formula & symmetry & case & theory & remark & result \\
\hline
orthorhombic ordered In₀.₈Al₀.₂P & Imm2 & - & PBEsol & - & me* 0.08 mₑ \\
cubic ordered Hf₀.₅Zr₀.₅Cr₂ & F-43m & - & r2SCAN & - & unit cell dimension a 7.082 Å; ρ 8.934 g cm⁻³; mean nearest-neighbour distance 2.647 Å; mean interatomic distance between chromium and its 6 nearest neighbouring atoms 2.504 Å \\
cubic Ge₃P₄ & P-43m & - & ωB97X & - & calculated Eg (direct) 4.896 eV \\
rhombohedral ordered Mg₀.₂Cd₀.₈Te & R3m & +2.25% axial strain in the [1-100] direction & PBEsol & - & V/N 34.2 Å³/atom \\
NiAl & C2/m & - & PBEsol & without LO-TO splitting & highest-frequency Γ mode without LO–TO splitting 391 1/cm \\
orthorhombic MgNaN & Ama2 & - & revTPSS & - & E_f 0.04 eV atom⁻¹ \\
hexagonal FeAl₂Si & P6₃/mmc & - & rMS-RPBEl & - & E_f -0.29 eV atom⁻¹ \\
trigonal ZnHgSeTe & P3m1 & - & Stillinger-Weber (force field) & - & frequency of the lowest Γ-point optical mode (negative values denote imaginary frequencies) 28.39 1/cm \\
monoclinic Rb₂AcYTeS₃ & Pm & - & r2SCAN & - & static dielectric constant ε0 12.5 \\
tetragonal LiAgAl₂Se₄ & I-42m & +1.8% shear, axes [110] and [001] & PBEsol & without LO-TO splitting & highest-frequency Γ mode without LO–TO splitting 406 1/cm \\
tetragonal BaYAu₂ & P4/mmm & in the BaCaAu₂ lattice & r2SCAN & - & intraband plasma frequency ωp (isotropic average) 4.588 eV; free-carrier plasma energy in the ab plane 4.602 eV; c-axis Drude plasma frequency 4.562 eV; ⟨ρλ⟩ (orientational average) 13.01 10⁻¹⁶ Ω m²; basal-plane resistivity scaling figure of merit (ρ0λ) 12.54 10⁻¹⁶ Ω m²; ρλ along the c-axis 14.07 10⁻¹⁶ Ω m² \\
rhombohedral β-CuCNS & - & - & r2SCAN & - & E_f 0.10 eV atom⁻¹ \\